We ran DFT-PBEsol on a neutral Ag antisite on the Pd site in AgPdSc in Cmcm, #63 (36-atom host supercell) and found that its electronic density of states near the Fermi level (within about 0.4 eV) is 0.473 states/eV per atom.
When the (1 1 0) surface plane of AgTeSe4 in P2/c, #13 (4.0 Å thick layer) is calculated with DFT-r2SCAN, the electronic density of states near the Fermi level (within about 0.2 eV) is 0.261 states/eV per atom.
We ran r2SCAN+SOC on ZnPdRhMg in F-43m, #216 and found that its electronic density of states near the Fermi level (within about 0.4 eV) is 0.290 states/eV per atom.
When Ti2CaO4 in Cmcm, #63 is calculated with DFT (LDA), the electronic density of states near the Fermi level (within about 0.4 eV) is 0.431 states/eV per atom.